Compound  Symmetry  System  Method  Calculated band gap E_g [eV]
Al3 Ti4  P6/mmm, no. 191  +4.5% shear strain between [1-100] and [0001]  PBEsol+DMFT  0.00
Pb3 Se2 Te1  P-3m1, no. 164  -  HSE06  0.80
Ge2 Nb1 V2 W1  P4mm, no. 99  -  SCAN  0.00
Al1 La1 Mg1 Y1  Imm2, no. 44  -  r2SCAN+SOC  0.00